DFT results

At the LDA level, zinc blende AlN co-doped with 8.33% Be and 8.33% Ge on the cation sites (fully relaxed Al40Be4Ge4N48 supercell, one special quasi-random structure) (remark: the same calculation in HSE06 missed its lab check) shows a calculated energy band gap (counting any defect levels) of 2.7 eV. According to r²SCAN, an O atom (bonded to 2 Ga and 1 Zn; 3.97 Å from the defect) at interstitial H (charge -1; as H on metal; nearest metals Zn at 1.7 Å, Ga at 1.7 Å, Zn at 2.5 Å, Zn at 2.9 Å and Zn at 3.1 Å) in amorphous In-Ga-Zn-O (In:Ga:Zn = 1:3:6) (remark: such values missed their lab check; a learned potential made the glass; usually not the lowest form at this charge) has a C_Q (e²qQ/h) of ¹⁷O of 4.26 MHz and a quadrupolar asymmetry of 0.70. According to r2SCAN+rVV10, perovskite BaZrO3 with 2 Y for Zr and 1 O vacancy in 8 formula units (lowest arrangement found, stress-free, space group Pmm2, pseudocubic axes a ≤ b ≤ c) (remark: not checked against measurements) has a lattice constant a of 4.195 Å, a b of 4.230 Å, a cell length c of 4.247 Å, a V_cell/Z of 75.36 Å3 and an average M–X–M angle between connected octahedra of 170.0 °. At the harmonic transition-state theory on rev-vdW-DF2 level, the elementary step NiCl2* → NiCl* + Cl* on the Si termination of NiSi2(111) at 7.8 nm⁻² H precoverage (cell cross-section 1.15 nm^2) (remark: this method missed its lab check on clean surfaces' barriers; an adsorbed state may be short-lived; the layer rearranges into a higher form than its reference, and a lower one may exist) shows a log10 kb (s⁻¹ per site, unit coverages) at 300 °C of 5.6. At the transition-state theory on HSE06//r2SCAN+rVV10 with r2SCAN+rVV10's prefactor level, an isolated Na atom on bare Ge(100) with tilted surface dimers in p(2×2) order (remark: the same calculation in r2SCAN+rVV10 missed its lab check on barriers; it lies within the top layers, so is no ordinary adatom; may depend on the cell and k-mesh; only a scale, as the barrier is under 3 kT) shows a hopping rate per path in the easiest direction at 25 °C of 2.7e+11 s⁻¹, a hopping rate per path in the easiest direction at 100 °C of 4e+11 s⁻¹, a hopping rate per path in the easiest direction at 250 °C of 6.2e+11 s⁻¹ and a hopping rate per path in the easiest direction at 400 °C of 7.9e+11 s⁻¹. At the r2SCAN on HSE06 geometries level, a substitutional yttrium impurity at the germanium site (Y_Ge) in α-quartz germanium dioxide (charge +2, spin 3/2, about C1 symmetry, nucleus: O with 2 Ge at 1.75 to 1.76 Å, 5.41 Å from the atom with the most spin) (remark: a lower, rearranged state exists; a state with opposed spins is lower; the ground state is unsure; in a test radical the isotropic part was over 25% off the all-electron value) shows an a_iso(¹⁷O) of -6.07 MHz and an anisotropic ¹⁷O hyperfine coupling constant b (A∥ = a + 2b) of -2.02 MHz. According to RPBE at r2SCAN's lattice, N on C's site next to O on C's site in 4H-SiC [P63mc] (4H polytype, charge -1, C1 symmetry, local vibrational mode: the highest of 2, an asymmetric Si-O-Si stretch) has a vibrational frequency in the harmonic approximation of 991 cm-1. According to PBEsol (partly with r2SCAN force constants) + T-matrix, a vacancy on N's site in wurtzite InN [P63mc] (charge +1) (remark: not checked against measurements; the defect's scattering is probably a little low; a charged defect's resonance can depend on the cell's size; the host's gap nearly or wholly closes in this functional; a lower structure may have been missed; this charge state may not be the stable one) has a frequency of the lowest phonon-scattering resonance, sharp or broad, determined from scattering phase shifts of 1.5 THz. According to rev-vdW-DF2, parallel-stacked CdI2-type ZnBr2-on-ZrS2 bilayer, AbC AbC (anion positions in capital letters, lowest plane first, strained to remove the lattice mismatch) (remark: not checked against measurements; sensitive to the choice of valence shells) has a spacing of the atomic planes bounding the van der Waals gap of 3.089 Å. At the RPBE//rev-vdW-DF2 level, the elementary step CH3OH* → CH2OH* + H* on the Rh(111) surface precovered by 2.5 Me-amd nm⁻² (1.57 nm² cell, Me-amd: N,N'-dimethylacetamidinate) shows an ETS − EIS, with the adsorbed reactant as initial state of 1.17 eV and a reverse barrier referenced to the products adsorbed separately of 0.67 eV. At the r²SCAN level, an interstitial hydrogen atom complexed with a substitutional scandium impurity at the hafnium site (H_i–Sc_Hf) in ordered Hf0.5Zr0.5O2 [Pc] (ferroelectric orthorhombic phase with alternating (001) planes of Hf and Zr, q = -2) (remark: such values missed their lab check, which had only other elements; the frozen core may make Hf's shifts 10 to 20% too large) shows an initial-state shift in Hf 4f core-electron binding energy (ΔCEBE) from its perfect-crystal value, for a single atom 2.6 Å from the defect center of -0.28 eV and an initial-state shift in Hf 4f core-electron binding energy (ΔCEBE) from its perfect-crystal value, for a single atom 3.8 Å from the defect center of -0.20 eV. According to r2SCAN on HSE06 geometries, a substitutional manganese impurity at the titanium site (Mn_Ti) in anatase titanium dioxide (charge -1, spin 2, about D2d symmetry, nucleus: Mn with 6 O at 1.90 to 2.02 Å, part of the defect and with the most spin) has an integrated spin magnetization in the atom's Voronoi volume of 3.625 electrons.